Computed values

2H-MoS2 (space group #194), complex formed by Cl substituting for S and a Mo vacancy, 2H polytype, at the measured lattice, charge -3, atom: Cl with 2 Mo at 2.45 to 2.46 Å and 5 S at 3.08 to 3.17 Å, part of the defect
functional: HSE06 ΔSCF on r2SCAN geometries
remark: such values missed their lab check, which had only other elements
core-level Cl 2p binding-energy shift (relative to Cl on S's site at charge +1): -3.05 eV

4H-SiC, complex formed by Cl substituting for C and Mg substituting for Si, 4H polytype, charge -1, on the C site with 4 Si at 1.88 to 1.90 Å and the Si site with 4 C at 1.88 to 1.89 Å, atom: Cl with 3 Si at 2.20 to 2.60 Å and 1 Mg at 2.30 Å, part of the defect
functional: PBEsol ΔSCF on r2SCAN geometries
remark: such values missed their lab check, which had only other elements
core-level Cl 2p binding-energy shift (relative to Cl on C's site at charge +3): -2.04 eV